* amorphous indium-zinc oxide (5:1 In:Zn), In atom (bonded to 6 O; 2.57 Å from the defect) at interstitial H (charge +1; as a hydroxyl; nearest metals Zn at 2.3 Å, Zn at 2.3 Å, In at 2.5 Å, In at 2.6 Å and In at 2.7 Å): LAK on r2SCAN geometries (remark: such values missed their lab check, which had only other elements; a learned potential made the glass) quadrupole coupling C_Q of ¹¹⁵In -235 MHz
* amorphous indium-gallium oxide (1:5 In:Ga), In atom (bonded to 5 O at 2.10 to 2.20 Å), non-defective cell, melt-quench realization 4: r²SCAN (remark: such values missed their lab check, which had only other elements; a learned potential made the glass; the sign means little, as η is near 1) quadrupole coupling C_Q of ¹¹⁵In 150 MHz, field-gradient asymmetry η 0.92
* amorphous indium-gallium oxide (2:1 In:Ga), In atom (bonded to 5 O; to 6 O without the defect; 2.13 Å from the defect) at an O vacancy (charge 0; the missing O was bonded to 3 In and 1 Ga; nearest metals In at 2.0 Å, In at 2.1 Å, In at 2.1 Å, Ga at 2.3 Å and Ga at 4.0 Å): LAK on r2SCAN geometries (remark: such values missed their lab check, which had only other elements; a learned potential made the glass; it may ionize in a larger cell) quadrupole coupling C_Q of ¹¹⁵In -355 MHz
* amorphous indium-gallium oxide (1:1 In:Ga), In atom (bonded to 6 O; 3.75 Å from the defect) at interstitial H (charge -1; as H on metal; nearest metals Ga at 1.7 Å, In at 1.8 Å, Ga at 2.7 Å, In at 3.1 Å and Ga at 3.3 Å): r²SCAN (remark: such values missed their lab check, which had only other elements; a learned potential made the glass; usually not the lowest form at this charge; includes a lasting rearrangement of the glass) quadrupole coupling C_Q of ¹¹⁵In -143 MHz, field-gradient asymmetry η 0.43
* amorphous indium-gallium oxide (1:2 In:Ga), In atom (bonded to 6 O; 3.77 Å from the defect) at an O vacancy holding one H (charge +1; as H on metal; the missing O was bonded to 1 In and 3 Ga; nearest metals Ga at 1.9 Å, Ga at 1.9 Å, Ga at 2.4 Å, In at 2.7 Å and Ga at 3.2 Å): HSE06 on r2SCAN geometries (remark: such values missed their lab check, which had only other elements; a learned potential made the glass) quadrupole coupling C_Q of ¹¹⁵In -114 MHz
* amorphous oxide with a metal composition of In:Ga:Zn = 1:4:1, In atom (bonded to 5 O at 2.04 to 2.18 Å), non-defective cell, melt-quench realization 7: r²SCAN (remark: such values missed their lab check, which had only other elements; a learned potential made the glass) quadrupole coupling C_Q of ¹¹⁵In 83 MHz, field-gradient asymmetry η 0.49
* amorphous indium-zinc oxide (2:1 In:Zn), In atom (bonded to 5 O; 2.98 Å from the defect) at interstitial H (charge -1; as H on metal; nearest metals In at 1.8 Å, Zn at 2.2 Å, Zn at 2.5 Å, In at 2.7 Å and In at 3.0 Å): r²SCAN (remark: such values missed their lab check, which had only other elements; a learned potential made the glass; usually not the lowest form at this charge; includes a lasting rearrangement of the glass) quadrupole coupling C_Q of ¹¹⁵In -164 MHz, field-gradient asymmetry η 0.75
* amorphous oxide with a metal composition of In:Ga:Zn = 4:1:1, In atom (bonded to 6 O; 3.84 Å from the defect) at an O vacancy with one H 3.5 Å away (charge -1; as H on metal; the missing O was bonded to 2 In and 1 Ga; the metals nearest to the vacant site are In at 1.7 Å, In at 1.8 Å, In at 2.1 Å, In at 3.0 Å and In at 3.6 Å): HSE06 on r2SCAN geometries (remark: such values missed their lab check, which had only other elements; a learned potential made the glass; it may ionize in a larger cell; metals trap two of the electrons, and in HSE06 such forms are almost never as stable as charge +1) quadrupole coupling C_Q of ¹¹⁵In -187 MHz
* amorphous oxide with a metal composition of In:Ga:Zn = 1:2:1, In atom (bonded to 6 O; 2.63 Å from the defect) at interstitial H (charge -1; as a hydroxyl; nearest metals In at 2.6 Å, In at 2.6 Å, Ga at 2.7 Å, Ga at 2.8 Å and Ga at 3.0 Å): HSE06 on r2SCAN geometries (remark: such values missed their lab check, which had only other elements; a learned potential made the glass; metals trap two of the electrons, and in HSE06 such forms are almost never as stable as charge +1; includes a lasting rearrangement of the glass) quadrupole coupling C_Q of ¹¹⁵In -173 MHz
* amorphous In-Ga-Zn oxide (In:Ga:Zn = 5:1:3), In atom (bonded to 6 O at 2.07 to 2.29 Å), defect-free, quenched sample 5: r²SCAN (remark: such values missed their lab check, which had only other elements; a learned potential made the glass) quadrupole coupling C_Q of ¹¹⁵In -225 MHz, field-gradient asymmetry η 0.21
* In2O3 in the amorphous phase, In atom (bonded to 6 O at 2.10 to 2.36 Å), non-defective cell, melt-quench realization 5: r²SCAN (remark: such values missed their lab check, which had only other elements; a learned potential made the glass) quadrupole coupling C_Q of ¹¹⁵In 255 MHz, field-gradient asymmetry η 0.83
* amorphous oxide with a metal composition of In:Ga:Zn = 3:1:1, In atom (with a share of the trapped electrons; neighbours O at 2.15, 2.17, 2.20, 2.21 and 2.39 Å; nearest metal In at 2.87 Å; 6.51 Å from the defect) at interstitial H (charge -1; as a hydroxyl; nearest metals Ga at 2.4 Å, Ga at 2.4 Å, In at 3.0 Å, In at 3.0 Å and Zn at 3.3 Å): HSE06 on r2SCAN geometries (remark: such values missed their lab check, which had only other elements; a learned potential made the glass; metals trap two of the electrons, and in HSE06 such forms are almost never as stable as charge +1; includes a lasting rearrangement of the glass) quadrupole coupling C_Q of ¹¹⁵In -116 MHz, field-gradient asymmetry η 0.55
* amorphous oxide with a metal composition of In:Ga:Zn = 2:3:1, In atom (bonded to 5 O at 2.08 to 2.17 Å), non-defective cell, melt-quench realization 7: HSE06 on r2SCAN geometries (remark: such values missed their lab check, which had only other elements; a learned potential made the glass; the sign means little, as η is near 1) quadrupole coupling C_Q of ¹¹⁵In 169 MHz
* amorphous indium-gallium oxide (3:1 In:Ga), In atom (bonded to 5 O at 2.06 to 2.23 Å), non-defective cell, melt-quench realization 6: HSE06 on r2SCAN geometries (remark: such values missed their lab check, which had only other elements; a learned potential made the glass) quadrupole coupling C_Q of ¹¹⁵In -259 MHz
* amorphous In-Ga-Zn oxide (In:Ga:Zn = 3:2:1), In atom (bonded to 6 O; 3.78 Å from the defect) at an O vacancy holding one H (charge -1; as H on metal; the missing O was bonded to 2 In, 1 Ga and 1 Zn; nearest metals Ga at 1.6 Å, In at 2.1 Å, In at 2.2 Å, Zn at 2.9 Å and Zn at 3.0 Å): HSE06 on r2SCAN geometries (remark: such values missed their lab check, which had only other elements; a learned potential made the glass; it may ionize in a larger cell; metals trap two of the electrons, and in HSE06 such forms are almost never as stable as charge +1; the sign means little, as η is near 1) quadrupole coupling C_Q of ¹¹⁵In 208 MHz
* amorphous indium-zinc oxide (1:2 In:Zn), In atom (bonded to 5 O; 3.69 Å from the defect) at interstitial H (charge -1; as a hydroxyl; nearest metals In at 2.5 Å, In at 2.6 Å, In at 2.8 Å, In at 2.9 Å and In at 3.3 Å): LAK on r2SCAN geometries (remark: such values missed their lab check, which had only other elements; a learned potential made the glass; metals trap two of the electrons, and in HSE06 such forms are almost never as stable as charge +1; includes a lasting rearrangement of the glass) quadrupole coupling C_Q of ¹¹⁵In -163 MHz
* amorphous oxide with a metal composition of In:Ga:Zn = 5:1:6, In atom (bonded to 6 O at 2.13 to 2.24 Å), non-defective cell, melt-quench realization 6: HSE06 on r2SCAN geometries (remark: such values missed their lab check, which had only other elements; a learned potential made the glass) quadrupole coupling C_Q of ¹¹⁵In 143 MHz
* amorphous In-Ga-Zn oxide (In:Ga:Zn = 2:1:3), In atom (with a share of the trapped electrons; neighbours O at 2.05, 2.20, 2.39 and 2.41 Å; nearest metal In at 2.88 Å; 1.31 Å from the defect) at an O vacancy (charge 0; the missing O was bonded to 2 In and 2 Zn; nearest metals In at 1.3 Å, Zn at 2.1 Å, In at 2.4 Å, Zn at 3.1 Å and Zn at 3.1 Å): r²SCAN (remark: such values missed their lab check, which had only other elements; a learned potential made the glass; the sign means little, as η is near 1) quadrupole coupling C_Q of ¹¹⁵In -287 MHz, field-gradient asymmetry η 0.97
* amorphous In-Ga-Zn oxide (In:Ga:Zn = 10:1:1), In atom (bonded to 6 O; to 5 O without the defect; 2.84 Å from the defect) at two interstitial H from a split H2 (charge 0; as one H on metal and a hydroxyl; the metals nearest to either H are In at 1.9 Å, In at 2.0 Å, In at 2.5 Å, In at 2.6 Å and In at 2.7 Å): r²SCAN (remark: such values missed their lab check, which had only other elements; a learned potential made the glass) quadrupole coupling C_Q of ¹¹⁵In 305 MHz, field-gradient asymmetry η 0.51
* InGaZnO4 quenched into the amorphous state at 3 K ps⁻¹, In atom (neighbours O at 2.11, 2.14, 2.18 and 2.27 Å; H at 1.76 Å; nearest metal Zn at 2.91 Å; 1.76 Å from the defect) at an O vacancy holding two H (charge 0; as two H on metals; the missing O was bonded to 2 In and 2 Zn; nearest metals In at 2.0 Å, Zn at 2.0 Å, Zn at 2.2 Å, In at 2.7 Å and Ga at 3.3 Å): LAK on r2SCAN geometries (remark: such values missed their lab check, which had only other elements; a learned potential made the glass; the sign means little, as η is near 1) quadrupole coupling C_Q of ¹¹⁵In 382 MHz, field-gradient asymmetry η 0.94